formula, symmetry, case, functional, remark, result
reaction Ir(C2H4)2(Cp)* + H* → Ir(C2H4)2* + CpH* on Al/Ir-terminated IrAl(110), -, -, RPBE//rev-vdW-DF2, this method puts whole depositions too far uphill, energy of reaction with all species adsorbed separately -1.35 eV
"vacant O site with 2 N occupying 2 adjacent O sites, near the amorphous Al2O3/amorphous InGaZnO4 interface", -, 5.1 Å into the amorphous Al2O3 from interface 1, TASK, one site in one model; one charge is only metastable; the glass itself may hold the carrier; includes a wider rearrangement of the stack; the same calculation in HSE06 missed its lab check, "ε(+4/+3) − E_VBM, a-InGaZnO4 -0.26 eV"
gaseous Si(OMe)3(OCH2CF3), -, "name: trimethoxy(2,2,2-trifluoroethoxy)silane", ωB97M-V//ωB97X-D3(BJ), -, O 2p character of the orbital vacated on vertical ionization 76 %; H 1s character of the orbital vacated on vertical ionization 14 %; C 2p character of the orbital vacated on vertical ionization 7 %; RMS radius of the orbital vacated by vertical ionization 2.1 Å
gas-phase silylation Pt(CH3)3Cp + Si2H6 → Pt(SiH3)(CH3)2Cp + SiH3CH3, -, -, PW6B95-D3(BJ)//ωB97X-D3(BJ), "not checked against measurements; part of the path wasn't followed, so the barrier may be higher", singlet TS enthalpy relative to isolated reactants (T = 298 K) 133.1 kJ/mol
hydroxylated β-Ga2O3(010) (5.8 terminal and 5.8 bridging OH/nm²) after adsorption of 5.8 HCl/nm², -, 1.37 nm² cell, r²SCAN+rVV10, "a rebuilt layer, which a real surface needn't reach; from a provisional projection", "mean Cl-Ga ICOHP for added Cl bonded to 1 Ga -5.38 eV; mean ICOBI per Cl–Ga bond, added Cl with 1 Ga neighbours 0.66"
Al2Cu, "I4/mcm, tetragonal", "one B atom captured by the Al monovacancy, B next to 4 Al and 4 Cu, including the vacancy's formation, B taken from B2H6 with release of H2, removed Al referred to the pure element", PBEsol on rescaled r²SCAN geometries, not checked against measurements, solution energy without ZPE correction 2.12 eV; zero-point-corrected dissolution energy (zero-point term from r²SCAN) 1.76 eV
AlH2(Me-amd) adsorbed on Al/Sc-terminated Al3Sc(111), -, "Me-amd: N,N'-dimethylacetamidinate", optB88-vdW//rev-vdW-DF2, "the same calculation in rev-vdW-DF2 missed its lab check on binding energies; some starts fell apart, so it may be short-lived", "G_ads (harmonic), 10 Pa, 200 °C 0.13 eV; G_ads (harmonic), 10 Pa, 300 °C 0.48 eV; G_ads (harmonic), 10 Pa, 400 °C 0.82 eV"
"tetragonal (P42/nmc) phase of HfO2 doped with Al on 6.25% of cation sites, with 1.56% of the O sites vacant for charge compensation", -, "clamped to the polar phase's (001) plane at 0% biaxial strain, in its own lowest orientation, one quasi-random Hf30Al2O63 cell", HSE06 on r²SCAN+rVV10 geometries, "not checked against measurements; the tetragonal cell is distorted, and is tetragonal only on average", "highest occupied energy level vs. that of the ferroelectric Pca2_1 film, aligned on the anions -0.08 eV; CBM relative to the polar Pca21 film's CBM, anion-aligned 0.41 eV"
gaseous (tert-butylimido)tris(diethylamido)niobium (Nb(NtBu)(NEt2)3), -, "C atom (bonded to N and 3 C), isolated molecule", PBEsol ΔSCF on r²SCAN+rVV10 geometries, "its lab check passed, but lacked some of these elements", "C 1s binding energy (referenced to the vacuum level, calibrated to one measured line) 290.94 eV; C 1s core-level shift with respect to C bound to 4 H atoms in gaseous CH4 0.10 eV"
aqueous-phase scission of the Si-O linkage by HF in the Si(CH3)2(OH)-OH cluster representing a low-κ SiCOH dielectric, -, "3 further explicit waters, etchant at 1 mol/L, associative path", r²SCAN-D4/SMD//B3LYP-D4, this method missed its lab check, Δ‡G at 25 °C (greatest increase from the reactants or any preceding local minimum) 77.3 kJ/mol; decadic logarithm of the Eyring–Polanyi rate per bond in s⁻¹ at 25 °C with etchant at 1 mol dm⁻³ -0.7
pair of neutral Co and Sn atoms in vacuum, -, "lowest electronic state found, classical scattering by the repulsive part of the potential, by centre-of-mass energy", scalar-relativistic ωB97M-V, not checked against measurements, momentum transfer cross-section σmt at a collision energy of 100 eV 4.39 Å²; momentum transfer cross-section σmt at a collision energy of 300 eV 2.76 Å²; momentum transfer cross-section σmt at a collision energy of 1000 eV 1.47 Å²; momentum transfer cross-section σmt at a collision energy of 3000 eV 0.789 Å²
single adatom of Mo on Co(0001) with one quarter of its top-layer sites taken by Mn, -, -, RPBE, the same calculation in r2SCAN+rVV10 missed its lab check on metal adatoms; the added element's arrangement is assumed, "adatom adsorption energy, E_ads = E(slab+atom) − E(slab) − E(atom) -4.084 eV"
SiH3SiH2 adsorbed on the W(110) surface, -, -, rev-vdW-DF2, an adsorbate has partly split, total net Bader charge summed over the adsorbate atoms -0.89 e; work function change upon adsorption at one adsorbate per 1.14 nm² -0.31 eV; harmonic ν_max of the adsorbate 2150 1/cm
GaN, -, "nitrogen–silicon defect pair (N_i–Si_Ga), charge 0, Cs symmetry, local vibrational mode: the 2nd highest of 11", r2SCAN, -, "fraction of the mode's kinetic energy localized on the defect's N atom 0.61; modal KE fraction (N neighbor, 1.45 Å from defect N) 0.23; fraction of the mode's kinetic energy localized on the defect's Si atom 0.12; inclination to the c axis of the motion of the nitrogen atom in the defect 68 deg"
pair of neutral Mn and Sr atoms in vacuum, -, lowest electronic state found, scalar-relativistic r²SCAN, -, relative energy E_rel of the second-lowest vs. the lowest electronic configuration found at 0.3 Å 0.57 eV; relative energy E_rel of the second-lowest vs. the lowest electronic configuration found at 0.35 Å 0.07 eV; relative energy E_rel of the second-lowest vs. the lowest electronic configuration found at 0.5 Å 0.97 eV; relative energy E_rel of the second-lowest vs. the lowest electronic configuration found at 1 Å 0.38 eV; relative energy E_rel of the second-lowest vs. the lowest electronic configuration found at 1.1 Å 0.43 eV; relative energy E_rel of the second-lowest vs. the lowest electronic configuration found at 1.2 Å 0.91 eV
Ru(0001)-(2×2) with 0.25 ML of O in hcp sites, -, "Cl atom (in Cl3Ti; bonded to Ti) of reacted TiCl4 (split into Cl3Ti (on O and Ru) and Cl (on Ru)), coverage 0.99 per nm²", PBEsol ΔSCF on r²SCAN+rVV10 geometries, not checked against measurements; other products may be lower, Cl 2p3/2 core-electron binding energy shift (ΔCEBE) relative to Cl bound to Ti in an isolated TiCl4 molecule once the adsorbate-free substrate's work function is added -2.59 eV